First-principles data

[r²SCAN] amorphous InGaZnO4 of low density (4.75 g/cm³), Zn atom (with a share of the trapped electrons; neighbours O at 1.92, 1.95 and 1.99 Å; nearest metal In at 2.68 Å; 1.59 Å from the defect) at an O vacancy (charge 0; the missing O was bonded to 1 In and 3 Zn; nearest metals Zn at 1.6 Å, In at 1.6 Å, Zn at 2.3 Å, Zn at 3.0 Å and Zn at 3.1 Å) (remark: not checked against measurements; a learned potential made the glass; includes a lasting rearrangement of the glass; with the core hole its sign may differ): initial-state Zn 1s core-level shift (CLS) from the mean Zn binding energy in the defect-free film = 0.48 eV, Zn 1s BE shift (initial state only, same atom, defective minus pristine) = 0.89 eV